Simulation summary

formula & space group & method & magnetic moment [μB per atom] \\
\hline
Y2Cr2Ge2C & C2/m & r2SCAN meta-GGA & 0.00 \\